Compound  Symmetry  Case  Functional  Remark  Result
Ta(N(CH3)2)5(g) + CH3OH(g) → Ta(N(CH3)2)4(CH3O)(g) + HN(CH3)2(g)  -  -  ωB97X-D3(BJ)  -  r(Ta–O) for the bond formed in the first product 1.97 angstrom; Mayer bond order of the new Ta-O bond in the first product 0.95; Hirshfeld charge q(Ta) in the first product 0.75 e; H-N bond length in the second product (bond formed by the reaction) 1.01 angstrom; second-product Mayer bond order for the newly created H–N bond 0.98
reaction Ru(EtCp)(dmpd)* + O* → Ru(dmpd)* + cyclo[C(CH2CH3)CHCH(O)CHCH]* on Ru(10-11)  -  dmpd: 2,4-dimethylpentadienyl  harmonic transition-state theory on RPBE//rev-vdW-DF2  only an estimate, as no saddle converged  200 °C forward rate constant per site at unit coverages, log10(k/s⁻¹) 0.2; 300 °C forward rate constant per site at unit coverages, log10(k/s⁻¹) 2.4; 400 °C forward rate constant per site at unit coverages, log10(k/s⁻¹) 4.0; log10 of the reverse rate coefficient in s⁻¹ per surface site at 300 °C, for unit coverages of the reacting species -8.0
baddeleyite (ZrO2)  -  Hf-Cl pair (Hf_Zr–Cl_O), charge 0, spin 1/2, on the O site with 3 Zr at a mean 2.09 Å, about C1 symmetry, nucleus: Zr with 7 O at 2.06 to 2.29 Å, 3.12 Å from the atom with the most spin  DD-PBE0 on HSE06 geometries  -  integrated spin magnetization in the atom's Voronoi volume 0.174 electrons
Si(100) (2×1) surface with two H per dimer, one on each dimer atom  -  reaction Si-H* + CoCp2 → Si-C5H5* + CoH(C5H5) (ligand's swap with surface hydrogen), 1.18 nm² supercell  rev-vdW-DF2//r2SCAN+rVV10  not checked against measurements; a spin crossing wasn't calculated  ΔE‡ (from the adsorbed state) 1.39 eV; transition-state energy relative to the separated reactants 0.82 eV; barrier for the back reaction out of an intermediate 0.50 eV; overall kinetic barrier for reaction and desorption (largest cumulative climb between any state and a later one) 2.89 eV
dissociation of adsorbed CH3C(CH3)NC(CH3)NCH(CH2)CH2 into CH3C(CH2)NC(CH3)NCH(CH2)CH2* and H* on Al-terminated NiAl(100)  -  -  RPBE//rev-vdW-DF2  -  E_TS − E_IS, with the adsorbed reactant as initial state 1.16 eV
surface reaction Ir(hfac)(CO)2* -> Ir(hfac)(CO)* + CO* over the (211) facet of Ir precovered with 5.5 H per nm²  -  1.82 nm² cell, hfac: hexafluoroacetylacetonate  RPBE//rev-vdW-DF2  -  E_TS − E_IS, with the adsorbed reactant as initial state 0.02 eV; transition-state energy relative to the gas-phase reactant -0.18 eV; transition-state energy relative to that on the clean surface, both referenced to the gas phase 1.46 eV
NbC  Fm-3m  Si migration by the interstitial mechanism  DFT (r2SCAN)  -  Bader charge on Si in the most stable configuration 2.54 e; magnetic moment of the silicon atom in the minimum-energy configuration 0 μB; defect relaxation volume in the ground state 16.6 Å3; nearest silicon-carbon separation in the lowest-energy state 1.86 angstrom; nearest silicon-niobium separation in the lowest-energy state 2.35 angstrom
an N dangling bond (backed by three Ga) near the interface of Al2SiO5 on GaN(0001)  -  1.1 Å into the GaN from interface 2, the N face, (000-1), of GaN against Al2SiO5, total charge 0, reaction: N-H + H′2 → N-H′ + HH′  HISS + transition-state theory with a kT/h prefactor  one path at one site in one model; not checked against measurements  order of magnitude, log10(k/s⁻¹), of the forward rate with zero-point vibrational energy correction at 125 °C -6.7; order of magnitude, log10(k/s⁻¹), of the forward rate with zero-point vibrational energy correction at 400 °C 1.5; log10 of the ZPE-corrected reverse rate constant in s⁻¹ at 125 °C -6.7; log10 of the ZPE-corrected reverse rate constant in s⁻¹ at 400 °C 1.5
(101) surface of α-cristobalite SiO2 with 4.9 Q³ silanols/nm²  -  band of the C-C stretch of CH3 bonded to C (mixed with the rock of CH3 bonded to C; skeletal bend at C bonded to three C and O; the higher in wavenumber of 2 such; 2 modes per cell) at the reacting site after the step O-HfCl3* + tBuOH → O-HfCl2(OtBu)* + HCl (earlier: HfCl4 binds at O-H and loses Cl as HCl), 1.6 nm² surface cell  DFT (PBEsol)  the product may have lower forms  mean length of the bonds involved in the stretch 1.521 angstrom
a 6-atom Bi cluster on a free monolayer of MoS2, with one top S in 16 missing  -  lowest form found, unreacted with the surface  r2SCAN+rVV10  this method missed its lab check; each separated part has a vacancy of its own  per-atom dissociation energy of the supported cluster into isolated adatoms -0.57 eV; reaction energy for cluster(N) → cluster(N−1) + isolated adatom, all adsorbed -0.41 eV; fragmentation energy, N → 4 + 2 atoms, both fragments adsorbed 1.17 eV; fragmentation energy, N → 3 + 3 atoms, both fragments adsorbed 1.87 eV
reactant complex of the gas-phase protolysis TaH3Cp2 + HI → TaH3CpI + CpH  -  singlet state  r2SCAN-D4//ωB97X-D3(BJ)  not checked against measurements  H − H(separated reactants) at 298 K -34.0 kJ/mol
Sc–O bond cleavage in Sc(OH)2(H2O)-OSc(OH)2(H2O) (a cluster model of Sc2O3) by HF together with H3O⁺ in aqueous solution  -  explicit solvation by 3 further H2O, 1 mol/L etchant with its constituents already together, a pathway other than the lowest identified, initiated by coordination of the new group to the metal  PBE0-D3(BJ)/SMD//B3LYP-D4  this method missed its lab check; the metal has fewer neighbors than in many solids, so may react far more easily than its film; the metal may hold too few waters; ωB97M-V's barriers on metals are below measured ones; forms with a further bridge, which can be much lower, were left out  activation free energy at 25 °C (largest rise from the reactants or any earlier minimum) 49.1 kJ/mol
substitutionally Mo-doped Zn2SnO4 (P4122) (12.5% of Sn sites, 1.5×10²¹ cm⁻³)  -  periodic charge-neutral doping, pristine r2SCAN lattice constants, SOC not included  DFT (r2SCAN)  not checked against measurements  total magnetic moment per dopant 2 μB; Mo magnetic moment 1.68 μB; contribution of Mo's neighbours to the magnetic moment 0.08 μB
MoC  #187  added Re atom, occupying a Mo site after displacing its Mo atom  DFT (r2SCAN)  -  Re Bader charge 0.85 e; local magnetic moment on Re 0 μB; relaxation volume 18.6 Å3; closest Re-C contact 2.04 angstrom; closest Re-Mo contact 2.33 angstrom
diamond-cubic Ge  Fd-3m  In on Ge's site next to In on Ge's site, net spin 1 μB at charge -1 and 0 μB at charge -2  DD-r2SCAN  the pair isn't bound at some charges  offset ΔQ of the potential energy curve minima for charge states -1 and -2 2.19 amu^½ Å; largest atomic displacement between the -1 and -2 charge states 0.07 angstrom
amorphous indium-gallium oxide (1:2 In:Ga)  -  O atom (neighbours Ga at 1.88 Å (which has 5 O), In at 2.16 Å (5 O), In at 2.20 Å (5 O), Ga at 2.20 Å (5 O); 1.39 Å from the defect) at an O vacancy (charge 0; the missing O was bonded to 2 In and 2 Ga; nearest metals In at 1.8 Å, Ga at 2.1 Å, Ga at 2.1 Å, In at 2.6 Å and Ga at 3.3 Å), 1 eV broadening, energies calibrated against the measured ZnO peak  LAK with a full core hole on r2SCAN geometries  not checked against measurements; a learned potential made the glass  X-ray absorption cross-section σ at O K-edge peak 1 of 3 1.16 Mb; cross section at the 2nd of 3 maxima in the O K-edge NEXAFS 1.08 Mb; O K-edge XANES intensity at the top of peak 3 of 3 (as a cross section) 0.58 Mb